r2SCAN on r2SCAN+rVV10 geometries predicts that a surface O atom (bonded to Ga, and to Ti of the adsorbate; 0.3 Å above the adsorbate-free surface's top heavy atom) beside reacted Ti(NMe2)4 (split into C6H18N3Ti (on O and Zn) and C2H6N (on Ga)) on pristine surface of amorphous InGaZnO<sub>4</sub> (0.86 nm⁻² coverage) (remark: one small patch, and a learned potential made the glass; other products may be lower) has a Bader atomic charge q(O) in the electronic ground state of -1.15 e and a Q<sub>Bader</sub> of O (final state, incl. core-hole charge) of -0.72 e. HSE06-D3(BJ)//r2SCAN+rVV10 gives MoCl5 adsorbed on (101)-oriented α-cristobalite SiO<sub>2</sub> with surface Si–H species at an areal density of 4.9 nm⁻² (supercell area of 1.63 nm²) (remark: not checked against measurements) an E<sub>ads</sub> of the molecule (negative = bound) of -0.64 eV.